According to WC, P substituting for Se (site 1 of 3) in Cd8S4Se3Te [Pm] (1 in 6) has a calculated widest gap in the density of states around E_F of 0.352 eV and a calculated electronic gap between occupied and empty levels of 0.000 eV. At the DFT-PBE level, the β1-NiZn(110) surface (film thickness 7.7 Å) shows a density of states within about 0.2 eV of the Fermi energy of 0.521 states/eV per atom. According to DFT (r2SCAN), Ag_Mg in trigonal BaMg2P2 [P-3m1] (on 1 of 12 sublattice sites) has a lattice parameter a of 4.353 Å, a c lattice constant of 7.606 Å, a ⟨d_NN⟩ (dopant site, 4-fold coordination) of 2.670 Å and a lattice volume change on a per-atom basis of -0.336 %. At the MACE-MPA-0+D3(BJ) (machine-learned potential) level, a 2D sheet of monoclinic BiSb3Se3Te3 [Cm] (thickness 1 layer) shows a cleavage energy of 0.45 J m-2. At the r2SCAN+SOC level, the orthorhombic W2MoGe2Si4(100) surface [Fmm2] (film thickness 6.9 Å) (remark: doubtful: it includes the strain energy of another functional's geometry) shows a surface energy per unit area of 2.13 J m-2. According to PET-OMat-S (machine-learned potential), MnCoPd2 [Pmmm] has a V/N of 14.1 A^3/atom. At the DFT (LDA) level, a thin film exposing the (110) face of CdSe (approximately 13 Å thick, with Te on the outermost Se sites) shows a calculated minimum direct band gap of 0.715 eV. At the DFT-PBE level, N_O in rhombohedral Ba2LaTaO6 [R-3] (N doping level: 16.7%) shows a lattice parameter a of 6.198 Å, a c lattice constant of 15.08 Å, a mean distance between the dopant and the closest atom of 2.065 Å and a lattice volume change on a per-atom basis of 1.815 %. At the SevenNet-l3i5 (machine-learned potential) level, the rock-salt HfN(001) surface (film thickness 4.5 Å) shows a surface energy per unit area of 1.35 J m-2. According to PBE+D3(BJ), a sheet of CrNbS4 [Cm] (2 layers) has a density of states within about 0.2 eV of the Fermi energy of 0.423 states/eV per atom, a spin polarization ratio near the Fermi energy of -52.53 % and a largest atomic spin magnetic moment of 0.663 μ_B. According to DFT-PBEsol, the tetragonal NbGeSb(100) surface [P4/nmm] (film thickness 9.2 Å) has a workfunction of 4.43 eV. At the DFT (LDA) level, Zn_Pt (site 1 of 2) in orthorhombic Fe3Pt4Ni5 [Pmmm] (Zn doping level: 12.5%) shows a density of states within about 0.4 eV of the Fermi energy of 0.989 states/eV per atom, a spin polarization ratio near the Fermi energy of -54.97 %, a net spin magnetization integrated over the cell of 26.68 μ_B and a largest atomic spin magnetic moment of 3.051 μ_B. At the SevenNet-0+D3(BJ) (machine-learned potential) level, orthorhombic Bi2S2ICl [Pmn21] shows a formation energy from the elements of -0.74 eV/atom. According to DFT (LDA), the rhombohedral Hf3ZrN4(11-20) surface [R-3m] (film thickness 4.8 Å) (remark: doubtful: it includes the strain energy of another functional's geometry) has a surface energy per unit area of 3.43 J m-2. At the HSE06@PBE level, the monoclinic Ge2STe(010) surface [Cm] (film thickness 4.0 Å) shows an ionization potential (IP) of 5.39 eV. According to HSE06@PBE, the monoclinic MgSiO3(100) surface [C2/m] (film thickness 5.2 Å) has an EA of 3.00 eV.